Crystal	Space group	System	Method	Result	lab value
Sr₃Ge₂	P4/mbm	(001) surface plane	r²SCAN	surface energy σ 0.6 J/m²	-
silver indium sulfide (AgInS₂)	R3̄m	-	HSE06	theoretical bandgap 0.9 eV	AgInS2 (phase not stated): band gap 1.9 eV (300 K, thermal gap)